Simulation summary

ordered Ta0.25Nb0.75V2 (space group P3m1) by DFT (r2SCAN) → ε_2^inter(0.5 eV) 69, ε_2^inter(0.75 eV) 54, ε_2^inter(1 eV) 52, ε_2^inter(1.25 eV) 44, ε_2^inter(1.5 eV) 44, ε_2^inter(2 eV) 39
TaMoCo4 (space group F-43m) by DFT (r2SCAN) → ε_2^inter(0.5 eV) 92, ε_2^inter(0.75 eV) 102, ε_2^inter(1 eV) 71, ε_2^inter(1.25 eV) 43, ε_2^inter(1.5 eV) 30, ε_2^inter(2 eV) 28
RuRh2Pt (space group R-3m) by DFT (r2SCAN) → ε_2^inter(0.5 eV) 180, ε_2^inter(0.75 eV) 126, ε_2^inter(1 eV) 110, ε_2^inter(1.25 eV) 68, ε_2^inter(1.5 eV) 46, ε_2^inter(2 eV) 31
NiPdGe2 (space group Pmn21) by DFT (r2SCAN) → ε_2^inter(0.5 eV) 43, ε_2^inter(0.75 eV) 31, ε_2^inter(1 eV) 23, ε_2^inter(1.25 eV) 24, ε_2^inter(1.5 eV) 24, ε_2^inter(2 eV) 25
Hf4GaAsN2 (space group P-6m2) by DFT (r2SCAN) → ε_2^inter(3 eV) 14, ε_2^inter(5 eV) 6.3
Rh6In2C (space group Fm-3m) by DFT (r2SCAN) → ε_2^inter(0.5 eV) 74, ε_2^inter(0.75 eV) 54, ε_2^inter(1 eV) 32, ε_2^inter(1.25 eV) 29, ε_2^inter(1.5 eV) 36, ε_2^inter(2 eV) 28
ordered Ba0.5Sr0.5Cu (space group P-6m2) by r2SCAN+rVV10 → ε_2^inter(0.5 eV) 64, ε_2^inter(0.75 eV) 36, ε_2^inter(1 eV) 22, ε_2^inter(1.25 eV) 20, ε_2^inter(1.5 eV) 20, ε_2^inter(2 eV) 6.6
MgAgAl3 (space group P21/m) by DFT (r2SCAN) → ε_2^inter(0.5 eV) 119, ε_2^inter(0.75 eV) 80, ε_2^inter(1 eV) 71, ε_2^inter(1.25 eV) 60, ε_2^inter(1.5 eV) 50, ε_2^inter(2 eV) 31
LaFe3Al2 (space group P6/mmm) by DFT (r2SCAN) → ε_2^inter(3 eV) 12, ε_2^inter(5 eV) 6.4
CaZrCo4P4 (space group P4/mmm) by DFT (r2SCAN) → ε_2^inter(3 eV) 12, ε_2^inter(5 eV) 9.7
Ti2PtCuGa2 (space group P-6m2) by DFT (r2SCAN) → ε_2^inter(3 eV) 12, ε_2^inter(5 eV) 13
Hf3Cu4Ge2 (space group P-62m) by DFT (r2SCAN) → ε_2^inter(3 eV) 16, ε_2^inter(5 eV) 11
NbMo2Si6 (space group C222) by DFT (r2SCAN) → ε_2^inter(0.5 eV) 22, ε_2^inter(0.75 eV) 12, ε_2^inter(1 eV) 6.3, ε_2^inter(1.25 eV) 5.4, ε_2^inter(1.5 eV) 13, ε_2^inter(2 eV) 22
Ta2Pd9Zn (space group P4/mmm) by DFT (r2SCAN) → ε_2^inter(3 eV) 22, ε_2^inter(5 eV) 7.2
SrCaAu2As2 (space group P-3m1) by DFT (r2SCAN) → ε_2^inter(0.5 eV) 8.8, ε_2^inter(0.75 eV) 10, ε_2^inter(1 eV) 9.9, ε_2^inter(1.25 eV) 7.9, ε_2^inter(1.5 eV) 6.2, ε_2^inter(2 eV) 14
CaAgGa (space group P-6m2) by DFT (r2SCAN) → ε_2^inter(3 eV) 4.9, ε_2^inter(5 eV) 5.6
LaCuAl11 (space group C2/m) by DFT (r2SCAN) → ε_2^inter(0.5 eV) 191, ε_2^inter(0.75 eV) 123, ε_2^inter(1 eV) 91, ε_2^inter(1.25 eV) 61, ε_2^inter(1.5 eV) 43, ε_2^inter(2 eV) 27
ScMnCu4Ga2 (space group P4/mmm) by DFT (r2SCAN) → ε_2^inter(3 eV) 13, ε_2^inter(5 eV) 8.5
YSc2 (space group R-3m) by DFT (r2SCAN) → ε_2^inter(3 eV) 9.9, ε_2^inter(5 eV) 4.3
YSc2AgC (space group P4/mmm) by DFT (r2SCAN) → ε_2^inter(0.5 eV) 27, ε_2^inter(0.75 eV) 16, ε_2^inter(1 eV) 12, ε_2^inter(1.25 eV) 12, ε_2^inter(1.5 eV) 14, ε_2^inter(2 eV) 15
Ca2Ag4Ga3Al (space group P-4m2) by DFT (r2SCAN) → ε_2^inter(0.5 eV) 55, ε_2^inter(0.75 eV) 37, ε_2^inter(1 eV) 22, ε_2^inter(1.25 eV) 19, ε_2^inter(1.5 eV) 15, ε_2^inter(2 eV) 11
Sc6NiAl2 (space group P-62m) by DFT (r2SCAN) → ε_2^inter(3 eV) 11, ε_2^inter(5 eV) 5.1
Ce2NbWN6 (space group P21/c) by DFT (r2SCAN) → ε_2^inter(3 eV) 9.6, ε_2^inter(5 eV) 8.3
BaZrSe3 (space group C2221) by r2SCAN+rVV10 → ε_2^inter(3 eV) 6.2, ε_2^inter(5 eV) 7.9
Ti4PN3 (space group P63/mmc) by DFT (r2SCAN) → ε_2^inter(0.5 eV) 102, ε_2^inter(0.75 eV) 66, ε_2^inter(1 eV) 63, ε_2^inter(1.25 eV) 42, ε_2^inter(1.5 eV) 40, ε_2^inter(2 eV) 14
MgRh2P (space group Pnma) by DFT (r2SCAN) → ε_2^inter(0.5 eV) 18, ε_2^inter(0.75 eV) 29, ε_2^inter(1 eV) 37, ε_2^inter(1.25 eV) 30, ε_2^inter(1.5 eV) 21, ε_2^inter(2 eV) 15
Mg3Pd2Al7 (space group R-3m) by DFT (r2SCAN) → ε_2^inter(3 eV) 14, ε_2^inter(5 eV) 4.2
Ag8Zn3Ga2 (space group C2/m) by DFT (r2SCAN) → ε_2^inter(3 eV) 8.0, ε_2^inter(5 eV) 3.8
Sr2In3Ga4Al (space group P-4m2) by DFT (r2SCAN) → ε_2^inter(3 eV) 19, ε_2^inter(5 eV) 4.2
DyMnGe (space group Pnma) by DFT (r2SCAN) → ε_2^inter(0.5 eV) 35, ε_2^inter(0.75 eV) 26, ε_2^inter(1 eV) 21, ε_2^inter(1.25 eV) 23, ε_2^inter(1.5 eV) 21, ε_2^inter(2 eV) 14
PtAu2Ga2Sn2 (space group C2/m) by DFT (r2SCAN) → ε_2^inter(3 eV) 13, ε_2^inter(5 eV) 5.0
In8Sn2Bi (space group C2/m) by DFT (r2SCAN) → ε_2^inter(3 eV) 7.1, ε_2^inter(5 eV) 1.8